Al3 As1 P2 [No. 44] | GFN1-xTB (tight binding) | volume per atom 21.4 Å³/atom
MgZnF4 [I41/amd] | HSE06@PBE | theoretical band gap 6.57 eV
Au1 In1 Se2 [No. 156] | SevenNet-l3i5 (machine-learned potential) | enthalpy of formation -0.27 eV per atom
Ca2 Fe1 Mo1 O6 [No. 14], (010) in-plane biaxial strain of +1.5% | PET-MAD-S 1.6 (machine-learned potential) | strain energy per atom 4.592 meV atom⁻¹ | average in-plane stress (tensile positive) 4.422 GPa